1. low-cristobalite SiO$_2$(101) with 4.9 F per nm², ligand transfer F* + TiBr4 → Br* + TiFBr3, which hands Br to a top Si atom (originally bonded to 3 O and 1 F), 1.63 nm² supercell: transition-state theory on ωB97M-V//r²SCAN+rVV10 (remark: r2SCAN+rVV10 missed its lab check on barriers) log10 r (r in s⁻¹ per free site) from the gas phase at 1 Torr, 150 °C -11.8, log10 r (r in s⁻¹ per free site) from the gas phase at 1 Torr, 250 °C -9.6, log10 r (r in s⁻¹ per free site) from the gas phase at 1 Torr, 350 °C -8.0, log10(k/s⁻¹) from the adsorbed state at 150 °C -3.8, log10(k/s⁻¹) from the adsorbed state at 250 °C -0.8, log10(k/s⁻¹) from the adsorbed state at 350 °C 1.2
2. Ge(100)-(2×1):SH,H with one SH and one H per dimer and the SH groups aligned along one side of the row, reaction S-H* + TiCl4 → S-TiCl3* + HCl (first ligand exchange), 1.28 nm² supercell: transition-state theory on RPBE//r²SCAN+rVV10 (remark: r2SCAN+rVV10 missed its lab check on barriers) log10 r (r in s⁻¹ per free site), from the gas phase at 1 Torr and 100 °C -16.5, log10 r (r in s⁻¹ per free site), from the gas phase at 1 Torr and 200 °C -12.9, log10 r (r in s⁻¹ per free site), from the gas phase at 1 Torr and 300 °C -10.5, log10 r (r in s⁻¹ per free site), from the gas phase at 1 Torr and 400 °C -8.8